According to r²SCAN, Ni2Pt2SnSi (space group P4mm) has an average volume of nickel atoms by Bader partitioning of 11.6 Å^3, an average volume of platinum atoms by Bader partitioning of 19.3 Å^3, an average volume of tin atoms by Bader partitioning of 15.3 Å^3 and an average volume of silicon atoms by Bader partitioning of 9.2 Å^3.
At the r²SCAN level, Rb4K2In2O5 (space group C2/m) shows an average volume of rubidium atoms by Bader partitioning of 26.5 Å^3, an average volume of potassium atoms by Bader partitioning of 20.3 Å^3, an average volume of indium atoms by Bader partitioning of 21.5 Å^3 and an average volume of oxygen atoms by Bader partitioning of 19.1 Å^3.
At the r²SCAN level, Ti2VRu (space group P4/mmm) shows an average volume of titanium atoms by Bader partitioning of 10.8 Å^3, an average volume of vanadium atoms by Bader partitioning of 17.4 Å^3 and an average volume of ruthenium atoms by Bader partitioning of 21.8 Å^3.
At the r2SCAN+U level, Mn3OF5 (space group P2/m) shows an average volume of manganese atoms by Bader partitioning of 9.3 Å^3, an average volume of oxygen atoms by Bader partitioning of 14.6 Å^3 and an average volume of fluorine atoms by Bader partitioning of 13.9 Å^3.
At the r²SCAN level, Sc8RhPt2 (space group C2/m) shows an average volume of scandium atoms by Bader partitioning of 13.2 Å^3, an average volume of platinum atoms by Bader partitioning of 39.3 Å^3 and an average volume of rhodium atoms by Bader partitioning of 41.5 Å^3.
According to r2SCAN+rVV10, SrMnGe (space group P4/nmm) has an average volume of strontium atoms by Bader partitioning of 21.1 Å^3, an average volume of manganese atoms by Bader partitioning of 15.7 Å^3 and an average volume of germanium atoms by Bader partitioning of 34.4 Å^3.
At the r²SCAN level, KY(CN2)2 (space group Pbcn) shows an average volume of potassium atoms by Bader partitioning of 20.7 Å^3, an average volume of yttrium atoms by Bader partitioning of 13.3 Å^3, an average volume of carbon atoms by Bader partitioning of 7.8 Å^3 and an average volume of nitrogen atoms by Bader partitioning of 19.9 Å^3.
At the r2SCAN+rVV10 level, Sr6AsP2I3 (space group C2/m) shows an average volume of strontium atoms by Bader partitioning of 20.8 Å^3, an average volume of arsenic atoms by Bader partitioning of 46.1 Å^3, an average volume of phosphorus atoms by Bader partitioning of 43.5 Å^3 and an average volume of iodine atoms by Bader partitioning of 52.1 Å^3.
According to r²SCAN, Ba2Ca6Ir (space group Fm-3m) has an average volume of barium atoms by Bader partitioning of 45.2 Å^3, an average volume of calcium atoms by Bader partitioning of 38.3 Å^3 and an average volume of iridium atoms by Bader partitioning of 70.4 Å^3.
At the r²SCAN level, Ir3Sn4 (space group R-3m) shows an average volume of iridium atoms by Bader partitioning of 22.6 Å^3 and an average volume of tin atoms by Bader partitioning of 18.6 Å^3.
At the r²SCAN level, Mg7Ni2In2 (space group Immm) shows an average volume of magnesium atoms by Bader partitioning of 7.9 Å^3, an average volume of nickel atoms by Bader partitioning of 38.9 Å^3 and an average volume of indium atoms by Bader partitioning of 39.1 Å^3.
At the r²SCAN level, Sc2AuSi (space group Amm2) shows an average volume of scandium atoms by Bader partitioning of 11.5 Å^3, an average volume of gold atoms by Bader partitioning of 29.5 Å^3 and an average volume of silicon atoms by Bader partitioning of 25.8 Å^3.